DFT results

formula & space group & case & theory & remark & formation energy E_f [eV] \\
\hline
monoclinic HfZrTiN3 & P2/m & neutral antisite Zr on the Ti sublattice (Zr_Ti) (site 2 of 2), 24-atom cell, from the pure elements & DFT-LDA & doubtful: it includes the strain energy of another functional's geometry & -0.3 \\
trigonal RbNaHgF6 & P312 & neutral native F interstitial (F_i), 27-atom cell, from the pure elements & HSE06 hybrid DFT & doubtful: it includes the strain energy of another functional's geometry & -1.3 \\
monoclinic MgZn5S2Se4 & Cm & neutral antisite Mg on the Zn sublattice (Mg_Zn) (site 5 of 5), 24-atom cell, from the pure elements & r2SCAN meta-GGA & - & -1.1 \\
tetragonal Ti5In2Sb & I4/mmm & neutral native Sb interstitial (Sb_i), 32-atom cell, from the pure elements & HSE06 hybrid DFT & doubtful: it includes the strain energy of another functional's geometry & 3.8 \\
tetragonal WPd6Zn & P4/mmm & neutral antisite Pd on the W sublattice (Pd_W), 32-atom cell, from the pure elements & r2SCAN+D3(BJ)-ATM & - & -0.2 \\
orthorhombic Ge2Si & Pmm2 & neutral antisite Si on the Ge sublattice (Si_Ge) (site 8 of 8), 48-atom cell, Si-rich & HSE06 hybrid DFT & doubtful: it includes the strain energy of another functional's geometry & 0.0 \\
tetragonal Rh4Cu5 & I4/mmm & neutral Cu vacancy defect (Vac_Cu) (next to 4 Cu and 8 Rh), 27-atom cell, Rh-rich & r2SCAN meta-GGA & - & 1.5 \\
rhombohedral Sc3In3AlN7 & R3m & neutral antisite Al on the Sc sublattice (Al_Sc) (site 3 of 3), 42-atom cell, from the pure elements & PET-MAD-S 1.6 (machine-learned potential) & - & 2.2 \\
trigonal CaMg2PBi & P3m1 & neutral antisite Mg on the Ca sublattice (Mg_Ca), 45-atom cell, from the pure elements & DFT-LDA & doubtful: it includes the strain energy of another functional's geometry & 2.1 \\
alpha-UO3 & P-3m1 & neutral H interstitial, 36-atom cell, O-rich & DFT (PBEsol) & - & -0.5 \\
tetragonal Ba2LaCo2TaO8 & P4/mmm & neutral O vacancy defect (Vac_O) (next to 2 Co), 28-atom cell, from the pure elements & r2SCAN+rVV10 & doubtful: it includes the strain energy of another functional's geometry & 4.8 \\
trigonal RaSr2S3 & P-3m1 & neutral Ra vacancy defect (Vac_Ra), 24-atom cell, from the pure elements & DFT-LDA & - & 6.9 \\
PdCo2Ta4Se12 & - & neutral antisite Co on the Se sublattice (Co_Se) (site 3 of 6) in a sheet, 38-atom cell, from the pure elements & MACE-MPA-0 (machine-learned potential) & - & 3.5 \\
rhombohedral PtAl4Si & R-3m & neutral Pt vacancy defect (Vac_Pt), 24-atom cell, from the pure elements & HSE06 hybrid DFT & doubtful: it includes the strain energy of another functional's geometry & 4.4 \\
rhombohedral Sc8C3N & R-3m & neutral H interstitial defect (H_i), 48-atom cell, from the pure elements & DFT (PBEsol) & - & -1.2 \\
zinc-blende GaN & F-43m & neutral N interstitial, 32-atom cell, Ga-rich & PBEsol+D3(BJ) & doubtful: it includes the strain energy of another functional's geometry & 6.1 \\